First-principles data

NiAsO2 (P1)
functional: r2SCAN+U
elastic constant (C11): 141 GPa
elastic constant (C12): 53.7 GPa
elastic constant (C13): 63.1 GPa
elastic constant (C22): 121 GPa
elastic constant (C23): 68.5 GPa
elastic constant (C33): 159 GPa

Ba1 S5 Th2 (P21/c, no. 14)
functional: r2SCAN+rVV10
elastic constant (C11): 133 GPa
elastic constant (C12): 52.6 GPa
elastic constant (C13): 49.2 GPa
elastic constant (C22): 121 GPa
elastic constant (C23): 42.1 GPa
elastic constant (C33): 102 GPa

(NH3OH)2TiF6·2H2O (P21/c, no. 14)
functional: r2SCAN+U+rVV10
elastic constant (C46): 2.7 GPa

Ag3 In2 O12 P3 (C2/c, no. 15)
functional: r2SCAN
elastic constant (C46): -3.0 GPa

Ir2 Ta1 Zn1 (Pmmm, no. 47)
functional: r2SCAN
elastic constant (C11): 382 GPa
elastic constant (C12): 225 GPa
elastic constant (C13): 149 GPa
elastic constant (C22): 382 GPa
elastic constant (C23): 208 GPa
elastic constant (C33): 435 GPa

Ag2 S3 Se1 Y2 (Cm, no. 8)
functional: r2SCAN
elastic constant (C11): 126 GPa
elastic constant (C12): 35.3 GPa
elastic constant (C13): 50.7 GPa
elastic constant (C22): 127 GPa
elastic constant (C23): 46.5 GPa
elastic constant (C33): 95.7 GPa

Cu4 Ga3 La2 Mg1 (P-4m2, no. 115)
functional: r2SCAN
elastic constant (C11): 140 GPa
elastic constant (C12): 37.4 GPa
elastic constant (C13): 69.3 GPa
elastic constant (C33): 98.4 GPa
elastic constant (C44): 27.8 GPa
elastic constant (C66): 21.5 GPa

Ta5 Ti1 W2 (I4/mmm, no. 139)
functional: r2SCAN
elastic constant (C11): 288 GPa
elastic constant (C12): 186 GPa
elastic constant (C13): 164 GPa
elastic constant (C33): 276 GPa
elastic constant (C44): 51.2 GPa
elastic constant (C66): 59.5 GPa